Calculated properties

According to r2SCAN+rVV10, As2 O8 Pb3 in C2/m, monoclinic has an As-site bond length averaged over the 4 nearest neighbours of 1.703 angstrom. At the DFT (r2SCAN) level, GaAlAsSb in P2/m shows an As-site bond length averaged over the 4 nearest neighbours of 2.542 angstrom.